Calculated properties

SnGeC2 (Amm2)
functional: B1WC
calculated electronic band gap: 0.77 eV

(110) RhCu2Al3 surface (P4/mmm), t_film = 10.7 Å
functional: PBEsol
calculated electronic band gap: 0.00 eV

(010) Nb3WMo6 surface (P2_1/m), t_film = 9.0 Å
functional: r2SCAN
calculated electronic band gap: 0.00 eV

Fr6Rb2Cu5Ag3 (Fmmm)
functional: HSE06
calculated electronic band gap: 0.00 eV

BiSF (Pnma), two-dimensional (2D) nanosheet, 2-layer stack
functional: HISS+SOC
calculated electronic band gap: 2.59 eV

(11-20) ZnHfN2 surface (R-3m), t_film = 9.9 Å
functional: HSE06
calculated electronic band gap: 2.58 eV

anatase (TiO2), (101) surface plane, t_film = 10.5 Å
functional: HSE12s
calculated electronic band gap: 4.49 eV
experimental value: bulk TiO2 (anatase, I41/amd): band gap 3.2 eV

CuCN2 (Cmcm)
functional: r2SCAN+D3(BJ)
calculated electronic band gap: 0.00 eV

Ti4GaSn (P-6m2)
functional: HSE06
calculated electronic band gap: 0.00 eV

(10-11) SrOs2O6 surface (P-31m), t_film = 10.2 Å
functional: HISS+SOC
calculated electronic band gap: 0.31 eV

ZrTa8Nb2, (001) film, about 7 Å thick (on the ordered crystal's own axes), with V for the outermost Ta
functional: HSE06
calculated electronic band gap: 0.00 eV

Ni2AgSn, (100) thin film, ~9 Å slab cut parallel to {0001} of the hexagonal parent structure, with Sb occupying the outermost Sn sites
functional: HSE12
calculated electronic band gap: 0.00 eV

IrCoCuAl, (110) thin film, thickness of about 8 Å, with substitution of the outermost Al by Ni
functional: HSE06
calculated electronic band gap: 0.00 eV

Ba2Cu2O3 (P-1)
functional: PBEsol
calculated electronic band gap: 1.77 eV

ZrS2I2 (C2/m), two-dimensional (2D) nanosheet, 2-layer stack
functional: HSE06+D3
calculated electronic band gap: 2.33 eV

PuCu2Si2 (I4/mmm)
functional: HSE12s
remark: not the ground state
calculated electronic band gap: 0.00 eV